{"formula": "orthorhombic Gd2O5Ti", "case": "gap: HSE06, wavelength: 229, period: 92, width: 28, height: 138", "xc": "Meep, on r²SCAN+U with the gap of HSE06", "polarization extinction ratio (PER) of the wire grid at 229 nm [dB]": 4.1, "wire grid polarizer transmission (229 nm) [%]": 86}